First-principles data

Sr2Ag8ZnHg (P-6m2)
functional: hybrid DFT (HSE06)
bulk modulus B_0: 58 GPa

HfTi2InB (P4/mmm)
functional: PET-OMat-S (machine-learned potential)
bulk modulus B_0: 122 GPa

Zn6S2Te3Se (Cm)
functional: PET-MAD-S 1.6 (machine-learned potential)
bulk modulus B_0: 56 GPa

NbGa (Cmcm)
functional: MACE-MPA-0 (machine-learned potential)
bulk modulus B_0: 173 GPa

KGaGeSe2S2 (C2)
functional: hybrid DFT (HSE06)
bulk modulus B_0: 22 GPa

LaZnSn2 (P4/nmm)
functional: SevenNet-0 (machine-learned potential)
bulk modulus B_0: 49 GPa

RbKLi2Se2 (P4mm)
functional: GAM
bulk modulus B_0: 21 GPa

Cd5S2Se2Te (R3m)
functional: PET-OMat-S (machine-learned potential)
bulk modulus B_0: 60 GPa

In3Al3P2Sb4 (P3m1)
functional: DFT-PBEsol
bulk modulus B_0: 54 GPa

In4NP2Sb (P3m1)
functional: DFT-PBEsol
bulk modulus B_0: 64 GPa

ordered Hf0.75Ti0.25C (Pmmm)
functional: DFT-PBEsol
bulk modulus B_0: 250 GPa

SrLaN4 (C2)
functional: PET-OMAD-S (machine-learned potential)
bulk modulus B_0: 79 GPa

YPdZnGe2 (I-4m2)
functional: hybrid DFT (HSE06)
bulk modulus B_0: 106 GPa

TiAs2O6ClF (P3)
functional: SevenNet-l3i5+D3(BJ) (machine-learned potential)
bulk modulus B_0: 16 GPa

Ce2Co2Si3Ge3 (C2)
functional: SevenNet-l3i5 (machine-learned potential)
bulk modulus B_0: 114 GPa

FeTi (R-3m)
functional: DFT (r2SCAN)
bulk modulus B_0: 205 GPa

Mg2CdHgSe4 (Pm)
functional: SevenNet-0 (machine-learned potential)
bulk modulus B_0: 22 GPa

HfZrPt2S6Se2 (Cm)
functional: HSE06+D3(BJ)
bulk modulus B_0: 53 GPa

La2Fe2AlSiC (Cm)
functional: PET-OMat-S (machine-learned potential)
bulk modulus B_0: 78 GPa

AgHg2LuSe2S2 (Cm)
functional: DFT-PBEsol
bulk modulus B_0: 31 GPa

ordered HgS0.8Se0.2 (I4/mmm)
functional: DFT-PBEsol
bulk modulus B_0: 79 GPa

MgAl2Se4 (Fd-3m)
functional: DFT-PBEsol
bulk modulus B_0: 67 GPa

Ga3AlP2Sb2 (Amm2)
functional: DFT-PBEsol
bulk modulus B_0: 66 GPa

CaNi2B2 (C2/c)
functional: DFT-PBEsol
bulk modulus B_0: 144 GPa